DFT results

Pt3B2 [R-3c] by MS-B86bl => average DOS within approximately ±0.4 eV of the Fermi level 0.143 states/eV per atom
Ti6PtTe2 [P-62m, hexagonal], neutral missing Te atom, supercell size: 27 atoms by HSE => average DOS within approximately ±0.4 eV of the Fermi level 0.686 states/eV per atom
Ba4Mg2RhCu [P-6m2, hexagonal], neutral Mg-on-Cu antisite defect, supercell size: 32 atoms by DFT-LDA => average DOS within approximately ±0.4 eV of the Fermi level 1.005 states/eV per atom
Pt5In [P-62m, hexagonal], Zn dopant on a Pt site (next to 2 In and 10 Pt), 1 in every 30 substituted by HSE12 => average DOS within approximately ±0.4 eV of the Fermi level 0.587 states/eV per atom
SnGe5 [P-3m1, trigonal], neutral missing Sn atom, supercell size: 36 atoms by HSE => average DOS within approximately ±0.4 eV of the Fermi level 0.146 states/eV per atom
SnSi3CGe3 [Pmm2, orthorhombic], B dopant on a C site, 1 in every 4 substituted by HSE => average DOS within approximately ±0.4 eV of the Fermi level 0.066 states/eV per atom
Au2CuSn3 [Cmcm, orthorhombic] by DFT-LDA => average DOS within approximately ±0.4 eV of the Fermi level 0.377 states/eV per atom
WRu2 [I41/amd, tetragonal] by rev-vdW-DF2 => average DOS within approximately ±0.4 eV of the Fermi level 0.818 states/eV per atom
NiAs-type TiSe [P63/mmc] by rev-vdW-DF2 => average DOS within approximately ±0.4 eV of the Fermi level 0.717 states/eV per atom
Ta3RuSe8 [Cm, monoclinic], Sb dopant on a Se site (site 3 of 4), 1 in every 16 substituted by DFT-LDA (remark: doubtful: the cells may differ in a second way, such as a distortion that only some of them made, so their differences needn't come from the stated change) => average DOS within approximately ±0.4 eV of the Fermi level 0.462 states/eV per atom
CuIn4AlO8 [F-43m, cubic], neutral Cu-on-In antisite defect, supercell size: 28 atoms by GAM => average DOS within approximately ±0.4 eV of the Fermi level 0.284 states/eV per atom, spin polarization P close to the Fermi level -66.02 %, total magnetic moment per cell 2.009 μ_B, maximum site-projected spin moment 0.461 μ_B
Nb3Ru4Ga [R-3m, rhombohedral], neutral missing Nb atom (14-fold site), supercell size: 32 atoms by GGA-PBEsol => average DOS within approximately ±0.4 eV of the Fermi level 0.564 states/eV per atom